{"compound": "a Ge dangling bond (backed by three Ge) near the interface of GeO2 on Ge(001)", "system": "0.9 Å into the Ge from interface 1, total charge 0, reaction: Ge-F + H2O → Ge-OH + HF", "method": "r2SCAN", "remark": "one path at one site in one model; HSE06 and r2SCAN have different tops; not checked against measurements", "E(TS) w.r.t. isolated passivated site (q = 0) + gas-phase H₂O [eV]": 0.61}
{"compound": "SiO2 on Si0.5Ge0.5(001) strained to Si", "system": "Si dangling bond (backed by two Si and one Ge, a centre of the Pb family) near the interface, 0.9 Å into the Si0.5Ge0.5 from interface 1, total charge 0, reaction: Si-F + H2O → Si-OH + HF", "method": "HISS", "remark": "one path at one site in one model; not checked against measurements", "E(TS) w.r.t. isolated passivated site (q = 0) + gas-phase H₂O [eV]": 1.10, "product-state energy referenced to the isolated neutral passivated defect and gaseous H₂O [eV]": 0.05}
{"compound": "SiO₂ on Si₀.₇₅Ge₀.₂₅(110) with the in-plane lattice parameter of the Si₀.₇₅Ge₀.₂₅ fixed to that of Si", "system": "Si dangling bond (backed by three Si, a centre of the Pb family) near the interface, 0.7 Å into the Si0.75Ge0.25 from interface 2, total charge 0, reaction: Si-H + H2O → Si-OH + H2", "method": "r2SCAN", "remark": "one path at one site in one model; the bonds that change differ from those named; not checked against measurements", "E(TS) w.r.t. isolated passivated site (q = 0) + gas-phase H₂O [eV]": 1.72}